* Pb₂ZrTiO₆ (PZT 50/50) [R3m, #160], Asᵢ center: HSE06 minimum As–O interatomic distance in charge state +5 1.78 Å, minimum As–O interatomic distance in charge state +3 1.77 Å, minimum As–O interatomic distance in charge state +2 1.81 Å, minimum As–O interatomic distance in charge state +1 1.85 Å